{"compound": "hexagonal Al1 C1 Nb1 Ti1", "space_group": "P-6m2, hexagonal", "method": "PBEsol", "elastic constant C33 [GPa]": 289.7, "elastic constant C44 [GPa]": 132.0, "Poisson's ratio (Hill average)": 0.212, "longitudinal speed of sound in a polycrystal [km/s]": 7.843, "transverse speed of sound in a polycrystal [km/s]": 4.742, "elastic Debye temperature [K]": 648.9}